First-principles data

oxygen on a monolayer of Pd on Au(111), after 100 L of O2 at 300 K by kinetic Monte Carlo on the mean of r2SCAN and BEEF-vdW -> oxygen coverage 0.23 ML
O on Zr(0001) exposed to 10 L O2 at 450 K by kinetic Monte Carlo on the mean of r2SCAN and BEEF-vdW -> oxygen coverage 0.51 ML
O on Pt(111) exposed to 1 L O2 at 450 K by kinetic Monte Carlo on BEEF-vdW (VASP) -> oxygen coverage 0.00 ML
oxygen on Co(0001), after 30 L of O2 at 200 K by kinetic Monte Carlo on BEEF-vdW (VASP, hop ceiling: 0.03) -> oxygen coverage 0.37 ML
O on V(110) exposed to 1000 L O2 at 250 K by kinetic Monte Carlo on the mean of r2SCAN and BEEF-vdW (remark: a bulk oxide is more stable) -> oxygen coverage 1 ML
oxygen on Nb(110), after 1000 L of O2 at 250 K by kinetic Monte Carlo on the mean of r2SCAN and BEEF-vdW (remark: a bulk oxide is more stable) -> oxygen coverage 1 ML
O on Ti(0001) exposed to 100 L O2 at 350 K by kinetic Monte Carlo on BEEF-vdW (VASP) -> oxygen coverage 1 ML
oxygen adsorbed on a single atomic layer of rhodium on iridium (111) after a dose of 720 langmuir of O2 at 600 kelvin by kinetic Monte Carlo on r2SCAN (VASP, hop ceiling: 3) -> oxygen coverage 0.56 ML
oxygen on W(110), after 300 L of O2 at 600 K by kinetic Monte Carlo on BEEF-vdW (VASP) -> oxygen coverage 1 ML
oxygen adsorbed on a single atomic layer of palladium on ruthenium (0001) after a dose of 30 langmuir of O2 at 200 kelvin by kinetic Monte Carlo on BEEF-vdW (VASP) -> oxygen coverage 0.00 ML
oxygen adsorbed on a single atomic layer of molybdenum on tungsten (110) after a dose of 1000 langmuir of O2 at 250 kelvin by kinetic Monte Carlo on the mean of r2SCAN and BEEF-vdW -> oxygen coverage 1 ML
O on Pd(111) exposed to 10 L O2 at 450 K by kinetic Monte Carlo on BEEF-vdW (VASP) -> oxygen coverage 0.00 ML
oxygen adsorbed on a single atomic layer of platinum on iridium (111) after a dose of 30 langmuir of O2 at 400 kelvin by kinetic Monte Carlo on the mean of r2SCAN and BEEF-vdW -> oxygen coverage 0.00 ML
oxygen adsorbed on a single atomic layer of platinum on ruthenium (0001) after a dose of 3 langmuir of O2 at 350 kelvin by kinetic Monte Carlo on BEEF-vdW (VASP) -> oxygen coverage 0.00 ML